r2SCANh gives Ba₂BiScO₆ (Fm3̄m) a calculated lowest direct bandgap of 3.42 eV, a density of 7.11 g/cc and a decomposition energy ΔEd (compound minus competing phases) of -103 meV atom⁻¹.

HSE06 hybrid DFT predicts that GeAs₂Te₄ (R3̄m) has a calculated lowest direct bandgap of 0.63 eV.

r2SCAN+rVV10 gives ZrSnO4 (P2/c) a V/N of 12.1 A^3/atom.

GGA-PBE predicts that LiGdO₂ (Pnma) has a net magnetic moment μ of 0.00 μB/atom.